Calculated properties

| Crystal | Space group | Theory | Result |
|---|---|---|---|
| cubic KHgZnF6 | No. 216 | r2SCAN | current spin polarization (I_maj − I_min)/(I_maj + I_min) -17 %; ω_p,min over all directions 2.80 eV; largest principal value of the plasma frequency tensor 2.80 eV; resistivity × mean free path (ρλ) 26.0 10⁻¹⁶ Ω m²; ρλ along the best axis 26.0 10⁻¹⁶ Ω m²; ρλ along the worst axis 26.0 10⁻¹⁶ Ω m² |
| LiNiH3 | Pm-3m | r2SCAN | current spin polarization (I_maj − I_min)/(I_maj + I_min) 0.00 %; ω_p,min over all directions 6.30 eV; largest principal value of the plasma frequency tensor 6.30 eV; resistivity × mean free path (ρλ) 10.7 10⁻¹⁶ Ω m²; ρλ along the best axis 10.7 10⁻¹⁶ Ω m²; ρλ along the worst axis 10.7 10⁻¹⁶ Ω m² |
| hexagonal ScTe | No. 187 | r2SCAN+rVV10 | current spin polarization (I_maj − I_min)/(I_maj + I_min) -5 %; RMS Fermi velocity v_F,rms 3.98 10⁵ m/s; ω_p,min over all directions 2.21 eV; resistivity × mean free path (ρλ) 38.8 10⁻¹⁶ Ω m²; ρλ along the best axis 34.1 10⁻¹⁶ Ω m²; ρλ along the worst axis 41.6 10⁻¹⁶ Ω m² |
| orthorhombic Ag3Au3In | No. 40 | r2SCAN | current spin polarization (I_maj − I_min)/(I_maj + I_min) 0.00 %; ω_p,min over all directions 5.19 eV; largest principal value of the plasma frequency tensor 7.99 eV; resistivity × mean free path (ρλ) 12.7 10⁻¹⁶ Ω m²; ρλ along the best axis 9.4 10⁻¹⁶ Ω m²; ρλ along the worst axis 20.1 10⁻¹⁶ Ω m² |